DFT results

Within HSE, Si_Al–Zn_Al in α-Al2O3 [R-3c] (charge +1, spin 1/2, about C1 symmetry, nucleus: Zn with 6 O at 1.92 to 2.24 Å, part of the defect, 2.07 Å from the atom with the most spin) (remark: the isotropic part lacks core polarization) is found to have a ⁶⁷Zn principal hyperfine coupling constant (smallest in magnitude) of -55.0 MHz, an intermediate-magnitude principal value of the ⁶⁷Zn hyperfine tensor of -56.6 MHz and a largest-magnitude principal value of the ⁶⁷Zn hyperfine tensor of -114 MHz.